Computed values

[DFT-r2SCAN] rhombohedral GaCuSr2 (space group R3m): resistivity from phonons at 300 K (in the basal plane) = 40.57 μΩ cm, resistivity from phonons at 300 K (along c) = 63.93 μΩ cm, electron-phonon coupling constant λ = 0.352, electrons' mean free path at 300 K = 6.590 nm
[WC] tetragonal Ga2Ag2Ba (space group I4/mmm): lowest optical phonon at the zone centre (negative if imaginary) = 28.04 cm⁻¹
[HISS] tetragonal ordered Cd0.75Zn0.25Se (space group I-42m): volume = 26.9 Å³ per atom
[DFT-PBEsol] MoIrNiZn (space group I-4m2): resistivity times mean free path, ρλ (mean over directions) = 10.87 10⁻¹⁶ Ω m², resistivity times mean free path, ρλ (in the basal plane) = 9.358 10⁻¹⁶ Ω m², resistivity times mean free path, ρλ (along c) = 16.07 10⁻¹⁶ Ω m², Poisson's ratio (Hill average) = 0.365
[DFT-HSE06] K2CaMgF6 (space group Fm-3m), on the lattice of Rb2CaMgF6: calculated smallest direct gap = 8.747 eV
[Stillinger-Weber (force field)] orthorhombic Hg2CdS2Se (space group Cmc21): lowest optical phonon at the zone centre (negative if imaginary) = 59.59 cm⁻¹
[DFT-HSE06] InAl4Sb4As (space group R3m): lowest optical phonon at the zone centre (negative if imaginary) = 33.32 cm⁻¹
[WC] tetragonal ordered AlP0.4As0.6 (space group I-4m2): calculated smallest direct gap = 1.452 eV
[DFT-r2SCAN] tetragonal InCuBaSi2 (space group I-4m2), on the lattice of BaCuAlSi2: lowest optical phonon at the zone centre (negative if imaginary) = 43.56 cm⁻¹
[Stillinger-Weber (force field)] orthorhombic ZnHg2SeTe2 (space group Imm2): volume = 29.8 Å³ per atom
[r²SCAN0] monoclinic InAgSe2O8 (space group C2/m): calculated smallest direct gap = 4.056 eV
[DFT-HSE06] orthorhombic Ag3AuLa2 (space group Pmm2): density of states within about 0.4 eV of the Fermi level = 0.610 states/eV per atom
[DFT-r2SCAN] hexagonal ZnIrSr (space group P-6m2): calculated band gap = 0.00 eV
[r²SCAN+SOC] tetragonal In3Pd2Pt (space group P4/mmm): calculated band gap = 0.00 eV
[DFT-HSE06] orthorhombic W3V (space group Immm) (remark: doubtful: it includes the strain energy of another functional's geometry): formation energy = -0.09 eV per atom
[DFT-HSE06] Zr2AlN (space group R-3m), on the lattice of Zr2InN: calculated band gap = 0.00 eV